First-principles data

formula	case	functional	remark	lattice parameter fixed to that of the isolated monolayer [Å]	out-of-plane potential difference (top minus bottom, in vacuum) [mV]	vertical 2D polarization (up is positive) [pC/m]
5-layer stack of BN in Ab Ca Ab Ca Ab stacking	site order: bottom to top, uppercase = anion	LDA	not checked against measurements	2.489	0.0	0.000